DFT results

compound	method	remark	Allen-Feldman thermal conductivity at 300 K [W/m-K]	thermal diffusivity D at T = 300 K [mm²/s]
SiO1.48N0.35 glass	r²SCAN+rVV10	a learned potential made the glass; this method failed its lab check; its conductivities tend to be low	1.00	0.563
SnO2-ZrO2-ZnO glass (molar ratio 80:14:6)	r²SCAN+rVV10	a learned potential made the glass; this method failed its lab check; its conductivities tend to be low	0.843	0.342
Al0.61Si0.21La0.18O0.8N0.54 glass	r²SCAN+rVV10	a learned potential made the glass; this method failed its lab check; its conductivities tend to be low	0.993	0.454
amorphous Ge44S23Te22Se11	r²SCAN+rVV10	a learned potential made the glass; this method failed its lab check; its conductivities tend to be low	0.175	0.125